Compound & Symmetry & Case & Method & Remark & Result \\
\hline
ordered BeSe₀.₅S₀.₅ & Cmmm, no. 65 & - & r2SCAN & - & m_h* (harmonic average over directions) 0.589 m_0; highest phonon frequency at q = 0 for the cell used in the calculation 595.2 cm⁻¹; mixing energy relative to BeS and BeSe in the P42/mnm structure 7.302 meV per atom \\
Ca2Rh3As & R-3m & -1% biaxial strain in the (0001) plane & TPSS & - & density of states within about 0.2 eV of the Fermi energy 0.514 states/eV per atom \\
Cu₂TaMg & Fm3̄m, no. 225 & - & PET-OMAD-S (machine-learned potential) & - & isotropic shear modulus μ (Hill approximation) 57.76 GPa; VRH-averaged elastic modulus E 151.6 GPa; c11 176.4 GPa; c12 113.5 GPa; c44 86.72 GPa; Poisson's ratio ν_H in the Hill approximation 0.312 \\
Si₅C₃SnGe & Cm, no. 8 & - & OFR2 & - & V/N 14.1 Å3/atom \\
W₂PtCoP₄ & P3̄m1, no. 164 & - & HSE06 & - & heat of formation -0.45 eV atom⁻¹ \\
Al₂ZnCuBa₂ & P6̄m2, no. 187 & - & r2SCAN & - & room-temperature resistivity 52.4 μΩ cm \\
VGaO₄ & Cmcm, no. 63 & - & r2SCAN+D3(BJ)-ATM & - & V/N 11.4 Å3/atom \\
BiTlSTe & R3m, no. 160 & - & HSE06 & without LO-TO splitting & highest optical phonon frequency at Γ 179 cm⁻¹ \\
Ga₅Al₃Sr₂S₁₄ & P1, no. 1 & - & HSE06 & - & heat of formation -1.20 eV atom⁻¹ \\
SrClBr & R-3m & -0.5% biaxial strain in the (11-20) plane & r2SCAN & without LO-TO splitting & highest optical phonon frequency at Γ 177 cm⁻¹ \\
MgZnHg2S4 & I-42m & - & TASK & - & m_h* (harmonic average over directions) 0.443 m_0 \\
B19 MoIr & Pmma & -3% uniaxial strain along [001], other dimensions held & r2SCAN & - & average nearest-neighbor distance 2.703 Å; shortest Ir–neighbor distance in the first coordination shell 2.703 Å; longest center-to-vertex distance in the Ir coordination polyhedron 2.758 Å \\
InWO₄ & P2₁/c, no. 14 & -1.2% uniaxial strain along [100] & SevenNet-0 (machine-learned potential) & without LO-TO splitting & highest optical phonon frequency at Γ 687 cm⁻¹ \\
IrAgNiCo & Pmm2, no. 25 & +1% uniaxial strain along [010] & PBEsol+DMFT & - & calculated VBM–CBM gap 0.00 eV \\
Rb2SCl6 & Fm-3m & -0.5% uniaxial strain along [111] & HSE06 & - & calculated minimum vertical band gap 3.071 eV \\
In₂HgSe₂Te₂ & C2, no. 5 & - & r2SCAN & - & calculated VBM–CBM gap 0.85 eV \\
Co7Ag & Fm-3m & - & EAM (force field) & - & bulk modulus B 159 GPa \\
NaRbTe & P4/nmm, no. 129 & - & EV93 & - & conduction-band effective mass 0.27 m_0 \\
Al₃GaAs₃P & R3m, no. 160 & - & r2SCAN+SOC & - & calculated minimum vertical band gap 1.630 eV \\
ThAgLiRb₂O₄ & Cm, no. 8 & - & MACE-MPA-0 (machine-learned potential) & - & V/N 18.6 Å3/atom \\
PdCuAl2 & P4/mmm & - & optB88-vdW & - & calculated VBM–CBM gap 0.00 eV \\
Hf2O & P-3m1 & on the lattice of Ti2O & LDA & - & density of states within about 0.2 eV of the Fermi energy 0.251 states/eV per atom; Fermi-surface average of v_F 5.665 10⁵ m/s \\
HfZnN₂ & I4̄2d, no. 122 & +0.8% biaxial strain in the (001) plane & GW (G0W0@HSE06) & - & calculated minimum vertical band gap 3.988 eV \\
Sr₄SbTe₂Cl & I4/mmm, no. 139 & +2.4% biaxial strain in the (100) plane & r2SCAN50 & - & calculated minimum vertical band gap 3.922 eV \\
In₂Cu₄TiHf & P4/mmm, no. 123 & - & r2SCAN & - & room-temperature resistivity 17.2 μΩ cm \\
Bi₃S₃O₂ & I4/mmm, no. 139 & -3% uniaxial strain along [100] & r2SCAN+D3(BJ) & - & calculated minimum vertical band gap 0.336 eV \\
ScGdO₂ & R3̄m, no. 166 & - & PBEsol & - & heat of formation -2.94 eV atom⁻¹ \\
GaBP₂ & Pmc2₁, no. 26 & - & PBEsol & - & lowest ω_opt(Γ) (< 0 if imaginary) 85.11 cm⁻¹ \\
MgPb2SnSe4 & P2/m & - & MACE-MPA-0 (machine-learned potential) & - & isotropic shear modulus μ (Hill approximation) 20.35 GPa; VRH-averaged elastic modulus E 53.59 GPa; highest phonon frequency at q = 0 for the cell used in the calculation 173.0 cm⁻¹; Poisson's ratio ν_H in the Hill approximation 0.316; polycrystalline longitudinal sound velocity 3.381 km/s; v_t (polycrystal) 1.752 km/s \\
ordered Ni₂Ge₀.₅Si₀.₅ & P4/mmm, no. 123 & - & MS0 & - & V/N 12.5 Å3/atom \\
Zn₂PtRhTi₂ & P6̄m2, no. 187 & - & OFR2 & - & density of states within about 0.2 eV of the Fermi energy 0.825 states/eV per atom \\
Ga₂Al₂P₃Bi & P3m1, no. 156 & - & r2SCAN+SOC & - & heat of formation -0.38 eV atom⁻¹ \\